When the (11-26) surface of Hf6Al7 (R-3m) is calculated with r2SCAN, the surface energy is 1.97 J/m2.
We ran r2SCAN on the GaCu2Ca(201) surface (Pnma, No. 62) and found that its surface energy is 1.04 J/m2.
When the SnCs2Cl4(103) surface (I4/mmm, No. 139) is calculated with r2SCAN+rVV10 (remark: perhaps lowered by a distortion), the surface energy is 0.18 J/m2.
We ran r2SCAN+rVV10 on the CsGe2Br5(02-1) surface (P1, No. 1) and found that its surface energy is 0.19 J/m2.
We ran r2SCAN on the Ba6N2Se3(10-10) surface (R-3c, No. 167) and found that its surface energy is 0.59 J/m2.
When the RuNi2NbTa2B4(010) surface (Pmm2, No. 25) (no spin) is calculated with PBEsol, the surface energy is 3.21 J/m2.
We ran r2SCAN on the (110) surface of Nb5Si3 (I4/mcm) and found that its surface energy is 2.65 J/m2.
We ran PBEsol on the HgPdAs(001) surface (I4/mmm, No. 139) and found that its surface energy is 0.63 J/m2.
We ran r2SCAN on the HgCu2SiTeS3(001) surface (Cm, No. 8) (remark: perhaps lowered by a distortion) and found that its surface energy is 0.58 J/m2.
When the GeSi(02-21) surface (R-3m, No. 166) is calculated with r2SCAN, the surface energy is 1.35 J/m2.
When the (11-20) surface plane of iridium monoboride (IrB) (P-6m2, No. 187) is calculated with r2SCAN, the surface energy is 2.28 J/m2.
When the orthorhombic magnesium silicon nitride(110) surface is calculated with r2SCAN, the surface energy is 2.15 J/m2.
We ran r2SCAN on the GaLuCs2O4(112) surface (I-4, No. 82) and found that its surface energy is 0.75 J/m2.
We ran r2SCAN+rVV10 on the Cd2Se3S(100) surface (Pc, No. 7) and found that its surface energy is 0.44 J/m2.
When the (111) surface of Sr2PtAu (Fm-3m) is calculated with r2SCAN+rVV10, the surface energy is 0.82 J/m2.
We ran r2SCAN+rVV10 on the Al3Ge10P3(010) surface (Pmm2, No. 25) (remark: may be polar) and found that its surface energy is 1.11 J/m2.
When the (110) surface of ZnAl2SiN4 (Pmn21) is calculated with r2SCAN, the surface energy is 2.10 J/m2.
When the (010) surface of AcMgSb2 (Pbcm) is calculated with r2SCAN+rVV10, the surface energy is 0.69 J/m2.
When the (210) surface plane of vanadium hemicarbide (V2C) (P4_2/mnm, No. 136) is calculated with r2SCAN, the surface energy is 3.02 J/m2.
We ran r2SCAN on the Zr4O5N2(111) surface (Cc, No. 9) and found that its surface energy is 1.16 J/m2.
When the HfZnN2(01-12) surface (R-3m, No. 166) is calculated with r2SCAN, the surface energy is 0.98 J/m2.
We ran r2SCAN on the GdKS2(0001) surface (R-3m, No. 166) and found that its surface energy is 0.56 J/m2.
When the ZnRaCl2F2(110) surface (Cmc2_1, No. 36) is calculated with r2SCAN, the surface energy is 0.25 J/m2.
We ran r2SCAN on the Nb3TaTi8Ga4Sc4Sb4O48(100) surface (Cm, No. 8) and found that its surface energy is 1.09 J/m2.